Simulation summary

When a slab model of the (10-10) surface of AlAs (thickness ≈ 14 Å, N substituted for the outermost As) is calculated with LDA, the ionization energy is 5.00 eV.

We ran revPBE on Fe4Ni [I4/mmm] and found that its net magnetic moment is 2.26 μB/atom. Experiment gives Fe0.8Ni0.2 (alloy) a saturation moment per atom of 2.22 μB.

We ran HSE06@PBE on α-Li3N(10-10) (15.6 Å thin film) and found that its theoretical smallest direct gap is 2.100 eV.

When ZnHgSTe [P3m1] is calculated with PBE, the theoretical gap between filled and empty levels is 0.000 eV.

When a 2D form of TiS2 [P-3m1] (1-layer-thick film) is calculated with LDA (remark: doubtful), the density of states within about 0.2 eV of the Fermi level is 0.179 states/eV per atom.

When a substitutional chromium impurity at the molybdenum site (4-fold site) in Mo5B2Si T2 phase (10% Cr substitution) is calculated with PBEsol, the lattice constant a is 5.942 Å, the lattice constant c is 10.99 Å, the mean distance from the doped site to its 4 nearest neighbours is 2.323 Å and the change in volume per atom is -2.152 %.

We ran vdW-DF on a neutral indium-on-silver antisite (site 2 of 4) in AuAg9In2 [P4/mmm] (calculated in a cell of 24 atoms) (remark: doubtful) and found that its density of states within about 0.4 eV of the Fermi level is 0.307 states/eV per atom.

When a neutral vacancy on the silicon sublattice (6-fold site) in Pt2Si3 [P6_3/mmc] (Pt-rich environment, 40 atoms per supercell) is calculated with PBE (remark: doubtful), the formation energy is -0.16 eV.

When ordered Ga0.4Al0.6As0.8Sb0.2 [R3m] is calculated with PET-OMat-S (machine-learned potential), the formation energy is -0.35 eV/atom.

When a substitutional sulfur impurity at the antimony site (site 1 of 2) in Ga3AsSb2 [P3m1] (+3% equibiaxial strain in (0001) ∥ cubic {111}, replacing 1 in every 8) is calculated with PET-OMAD-S (machine-learned potential), the substitution energy is -0.45 eV.

We ran Tersoff (force field) on SiGe [Iba2] and found that its volume is 19.6 Å³/atom.

We ran PBE on ordered Sn0.5Ge0.5O2(001) [P-42_1m] (12.2 Å thin film) and found that its ionization energy is 5.80 eV.

When the (111) surface of L12 La3In [Pm-3m] (14.7 Å film) is calculated with r2SCAN, the density of states within about 0.2 eV of the Fermi level is 1.180 states/eV per atom.

When VCoCu [I4mm] is calculated with LDA, the mean Fermi velocity is 1.444 10⁵ m/s and the largest spin moment on one atom is 0.000 μB.

When Ba3LaAs2(100) [Immm] (4.7 Å thin film) is calculated with r2SCAN, the density of states within about 0.2 eV of the Fermi level is 1.506 states/eV per atom.

When ordered Cs0.5K0.5Br(11-20) [R-3m] (9.9 Å thin film) is calculated with HSE06@PBE, the theoretical band gap is 4.88 eV.